{"formula": "SiO2(101) (α-cristobalite, single SiOH: 4.9 nm⁻²)", "case": "O atom (in C4H11OSi; bonded to C and Si; accepting 2 H bonds from O) of the adsorbed product of the step O-H* + SiMe3(OEt) → O-SiMe2(OEt)* + CH4, θ = 0.61 nm⁻²", "xc": "r2SCAN+rVV10", "remark": "the product may have lower forms", "d_O-C [Å]": 1.45, "d_O-Si [Å]": 1.68, "shortest H···acceptor distance among hydrogen bonds accepted from O [Å]": 1.84, "perpendicular height above the outermost heavy atom of the adsorbate-free substrate [Å]": 1.2}
{"formula": "gaseous tetrakis(tert-butoxo)zirconium (Zr(OtBu)4)", "case": "O atom (bonded to C and Zr; one of 4 alike), molecule in vacuo", "xc": "r2SCAN+rVV10", "d_O-C [Å]": 1.41, "d_O-Zr [Å]": 1.94}
{"formula": "a-Si3N4 surface at coverages of 4.3 nm⁻² for NH2 and 4.3 nm⁻² for NH", "case": "O atom (in C2F3O2; bonded to C) of reacted CF3COOH (split into C2F3O2 (on Si) and H (on N)), θ = 0.86 nm⁻²", "xc": "r2SCAN+rVV10", "remark": "one small patch, and a learned potential made the glass; the surface is metastable, as it has a lower form; other products may be lower", "d_O-C [Å]": 1.20, "perpendicular height above the outermost heavy atom of the adsorbate-free substrate [Å]": 1.1}
{"formula": "Mo(110)-(2×1) with 0.5 ML of O in threefold hollow sites", "case": "O atom (in C5HF6O2; bonded to C, and to 3 Mo of the surface; one of 2 alike) of reacted hexafluoroacetylacetone (enol) (split into C5HF6O2 (on Mo) and H (on O)), θ = 0.89 nm⁻²", "xc": "r2SCAN+rVV10", "remark": "other products may be lower", "d_O-C [Å]": 1.35, "d_min(O_ads–Mo_surf) [Å]": 2.13, "maximum bond length r_max(O–Mo_surf) [Å]": 2.34, "perpendicular height above the outermost heavy atom of the adsorbate-free substrate [Å]": 0.4}
{"formula": "pristine (0001) facet of α-phase Al2O3", "case": "O atom (bonded to C, and to Al of the surface) of intact adsorbed HCOOH, θ = 0.73 nm⁻²", "xc": "r2SCAN+rVV10", "remark": "at best metastable, as a reacted form is lower", "d_O-C [Å]": 1.23, "adsorbate–substrate bond distance d(O–Al) [Å]": 1.90, "perpendicular height above the outermost heavy atom of the adsorbate-free substrate [Å]": 2.2}
{"formula": "gaseous dimethoxydimethylsilane (SiMe2(OMe)2)", "case": "O atom (bonded to C and Si; one of 2 alike), isolated molecule", "xc": "r2SCAN+rVV10", "d_O-C [Å]": 1.42, "d_O-Si [Å]": 1.65}
{"formula": "4H-CSi", "case": "defect pair of the F interstitial and the O interstitial (F_i–O_i), polytype 4H, total charge Q = -1, local symmetry Cs", "xc": "RPBE at r2SCAN's lattice", "O-C bond distance at the defect site [Å]": 1.439, "shortest F–Si bond length at the defect [Å]": 1.880}
{"formula": "OH-terminated m-HfO2(-111) (terminal OH: 2.3 nm⁻², bridging OH: 2.3 nm⁻²)", "case": "O atom (bonded to C) of intact adsorbed tricarbonyl(1,3-cyclohexadiene)ruthenium, θ = 0.76 nm⁻²", "xc": "r2SCAN+rVV10", "d_O-C [Å]": 1.14, "perpendicular height above the outermost heavy atom of the adsorbate-free substrate [Å]": 4.5}
{"formula": "bare NiSi(010), in the setting Pnma, whose b is the shortest axis", "case": "O atom (bonded to C, and to Si of the surface) of intact adsorbed COS, coverage 0.89 per nm²", "xc": "r2SCAN+rVV10", "remark": "the thin slab distorts; the surface is metastable, as it has a lower form", "d_O-C [Å]": 1.31, "adsorbate–substrate bond distance d(O–Si) [Å]": 1.79, "perpendicular height above the outermost heavy atom of the adsorbate-free substrate [Å]": 1.5}
{"formula": "clean TiN(100)", "case": "O atom (bonded to C and Si, and to Ti of the surface) of intact adsorbed SiMe3(OEt), θ = 0.86 nm⁻²", "xc": "r2SCAN+rVV10", "d_O-C [Å]": 1.44, "d_O-Si [Å]": 1.69, "adsorbate–substrate bond distance d(O–Ti) [Å]": 2.40, "perpendicular height above the outermost heavy atom of the adsorbate-free substrate [Å]": 2.3}
{"formula": "pristine monoclinic ZrO2(-111)", "case": "O atom (bonded to C, and to Zr of the surface) of intact adsorbed acetic acid, θ = 0.75 nm⁻²", "xc": "r2SCAN+rVV10", "remark": "at best metastable, as a reacted form is lower", "d_O-C [Å]": 1.34, "adsorbate–substrate bond distance d(O–Zr) [Å]": 2.09, "perpendicular height above the outermost heavy atom of the adsorbate-free substrate [Å]": 0.8}
{"formula": "Si(100)-(2×1), with one H on each dimer atom", "case": "O atom (in C5H13AlO; bonded to C and Al, and to Si of the surface) of reacted AlMe2(OiPr) (inserted into a surface Si-Si bond), coverage 0.85 per nm²", "xc": "r2SCAN+rVV10", "remark": "other products may be lower", "d_O-C [Å]": 1.50, "d_O-Al [Å]": 1.92, "adsorbate–substrate bond distance d(O–Si) [Å]": 1.72, "perpendicular height above the outermost heavy atom of the adsorbate-free substrate [Å]": 1.6}
{"formula": "pristine tungsten (110) substrate", "case": "O atom (in C8H10O2Ru; bonded to C, and to W of the surface) of reacted tricarbonyl(2,3-dimethylbutadiene)ruthenium (split into C8H10O2Ru (on W) and CO (on W)), θ = 0.88 nm⁻²", "xc": "r2SCAN+rVV10", "remark": "other products may be lower", "d_O-C [Å]": 1.31, "adsorbate–substrate bond distance d(O–W) [Å]": 2.09, "perpendicular height above the outermost heavy atom of the adsorbate-free substrate [Å]": 2.1}
{"formula": "gaseous tris(acetylacetonato)gallium (Ga(acac)3)", "case": "O atom (bonded to C and Ga; one of 6 alike), molecule in vacuo", "xc": "r2SCAN+rVV10", "d_O-C [Å]": 1.27, "d_O-Ga [Å]": 1.95}
{"formula": "pristine ruthenium (0001) substrate", "case": "O atom (in CO; bonded to C) of reacted W(CO)6 (split into C5O5W (on Ru) and CO (on Ru)), θ = 0.99 nm⁻²", "xc": "r2SCAN+rVV10", "remark": "other products may be lower", "d_O-C [Å]": 1.18, "perpendicular height above the outermost heavy atom of the adsorbate-free substrate [Å]": 2.7}
{"formula": "pristine rhodium (111) substrate", "case": "O atom (in C2CoNO3; bonded to C; one of 2 alike) of reacted Co(CO)3(NO) (split into C2CoNO3 (on Rh) and CO (on Rh)), θ = 1.01 nm⁻²", "xc": "r2SCAN+rVV10", "remark": "other products may be lower", "d_O-C [Å]": 1.17, "perpendicular height above the outermost heavy atom of the adsorbate-free substrate [Å]": 3.0}
{"formula": "pristine iridium (111) substrate", "case": "O atom (in CO; bonded to C; one of 2 alike) of reacted CoCp(CO)2 (split into C5H5Co (on Ir) and 2 × CO (on Ir)), θ = 0.98 nm⁻²", "xc": "r2SCAN+rVV10", "remark": "other products may be lower", "d_O-C [Å]": 1.15, "perpendicular height above the outermost heavy atom of the adsorbate-free substrate [Å]": 3.2}
{"formula": "bare, unpassivated amorphous InGaZnO4", "case": "O atom (in C5HF6O2; bonded to C, and to In of the surface) of reacted hexafluoroacetylacetone (enol) (split into C5HF6O2 (on In and Zn) and H (on O)), θ = 0.86 nm⁻²", "xc": "r2SCAN+rVV10", "remark": "one small patch, and a learned potential made the glass; other products may be lower", "d_O-C [Å]": 1.25, "adsorbate–substrate bond distance d(O–In) [Å]": 2.30, "perpendicular height above the outermost heavy atom of the adsorbate-free substrate [Å]": 0.0}
{"formula": "adsorbate-free CoSi2(111) cut to expose an intact Si-Co-Si sandwich layer", "case": "O atom (bonded to C, and to Si of the surface) of intact adsorbed EtCOOH, θ = 0.91 nm⁻²", "xc": "r2SCAN+rVV10", "remark": "at best metastable, as a reacted form is lower", "d_O-C [Å]": 1.26, "adsorbate–substrate bond distance d(O–Si) [Å]": 1.81, "perpendicular height above the outermost heavy atom of the adsorbate-free substrate [Å]": 1.7}
{"formula": "hydroxylated (111) surface of MgO with a bridging OH coverage of 13.1 nm⁻²", "case": "O atom (in C2F3O2; bonded to C, and to 3 Mg of the surface) of the adsorbed product of the step OH* + CF3COOH → O2CCF3* + H2O, θ = 1.09 nm⁻²", "xc": "r2SCAN+rVV10", "remark": "the product may have lower forms", "d_O-C [Å]": 1.28, "d_min(O_ads–Mg_surf) [Å]": 2.22, "maximum bond length r_max(O–Mg_surf) [Å]": 2.27, "perpendicular height above the outermost heavy atom of the adsorbate-free substrate [Å]": 0.3}
{"formula": "distorted, bare (100) slab of cubic TaN", "case": "O atom (bonded to C, and to Ta of the surface; accepting an H bond from O) of intact adsorbed acetylacetone (enol), θ = 0.65 nm⁻²", "xc": "r2SCAN+rVV10", "remark": "the thin slab distorts; the surface is metastable, as it has a lower form; at best metastable, as a reacted form is lower", "d_O-C [Å]": 1.35, "adsorbate–substrate bond distance d(O–Ta) [Å]": 2.08, "accepted H-bond length (H···acceptor, O donor) [Å]": 1.81, "perpendicular height above the outermost heavy atom of the adsorbate-free substrate [Å]": 1.4}
{"formula": "bare C54-TiSi2(001)", "case": "O atom (bonded to C, and to Ti of the surface) of intact adsorbed hexafluoroacetylacetone (enol), coverage 0.64 per nm²", "xc": "r2SCAN+rVV10", "remark": "the thin slab distorts; the surface is metastable, as it has a lower form", "d_O-C [Å]": 1.31, "adsorbate–substrate bond distance d(O–Ti) [Å]": 1.91, "perpendicular height above the outermost heavy atom of the adsorbate-free substrate [Å]": 2.0}
{"formula": "clean NiAl(110)", "case": "O atom (bonded to C; one of 4 alike) of intact adsorbed W(CO)6, θ = 1.08 nm⁻²", "xc": "r2SCAN+rVV10", "remark": "at best metastable, as a reacted form is lower", "d_O-C [Å]": 1.15, "perpendicular height above the outermost heavy atom of the adsorbate-free substrate [Å]": 3.3}
{"formula": "gaseous pentamethoxotantalum (Ta(OMe)5)", "case": "O atom (bonded to C and Ta; one of 5 alike), molecule in vacuo", "xc": "r2SCAN+rVV10", "d_O-C [Å]": 1.41, "d_O-Ta [Å]": 1.92}
{"formula": "H-terminated Si0.5Ge0.5(100)-(2×1) (one H per dimer atom)", "case": "O atom (in C5H13AlO; bonded to C and Al, and to Si of the surface) of reacted AlMe2(OiPr) (inserted into a surface Ge-Si bond), θ = 0.82 nm⁻²", "xc": "r2SCAN+rVV10", "remark": "one random arrangement of the alloy; other products may be lower", "d_O-C [Å]": 1.50, "d_O-Al [Å]": 1.92, "adsorbate–substrate bond distance d(O–Si) [Å]": 1.72, "perpendicular height above the outermost heavy atom of the adsorbate-free substrate [Å]": 1.6}